DFT results

formula & space group & case & method & remark & result \\
\hline
V$_{2}$B$_{3}$ & #63 & +3% uniaxial strain along [100], other dimensions held & DFT (r2SCAN) & - & lowest q = 0 optical phonon frequency ν$_{opt}$ (minus sign if imaginary) 178.3 1/cm \\
LaSbAs & P-6m2 & - & optB88-vdW & - & formation energy per atom -0.70 eV per atom \\
SrBa$_{5}$O$_{2}$S$_{4}$ & #12 & - & SevenNet-0 (machine-learned potential) & - & transverse sound velocity v$_{t}$ of the polycrystalline aggregate 2.003 km s⁻¹; θ$_{D}$ from elastic constants 218.8 K \\
MnPtNi4 & Cmmm & +0.75% uniaxial strain along [100] & DFT-PBEsol & - & DOS near E$_{F}$ (about ±0.2 eV) 1.046 states/eV per atom; electron spin polarization in an energy window around E$_{F}$ -32.11 %; largest single-site spin moment (m$_{max}$) 3.280 μB; E$_{strained}$ − E$_{unstrained}$ 0.379 meV atom⁻¹; uniaxial stress σ (positive in tension) 1.390 GPa \\
MoKCs$_{2}$I$_{6}$ & #225 & - & hybrid DFT (HSE06) & - & net magnetic moment μ 0.30 μ_B/atom \\
A7 Sb & - & +1% biaxial strain in the (11-20) plane, other dimensions held & DFT-PBEsol & doubtful: the k-mesh, or the interpolation on it, may be too coarse & DOS near E$_{F}$ (about ±0.2 eV) 0.067 states/eV per atom \\
TaLi$_{3}$Se$_{4}$ & #215 & on the lattice of Li3TaS4 & DD-RSH-CAM & - & calculated lowest direct bandgap 4.864 eV \\
Zn$_{3}$HgBeS$_{5}$ & #160 & - & DD-r²SCANH+SOC & - & calculated lowest direct bandgap 2.398 eV \\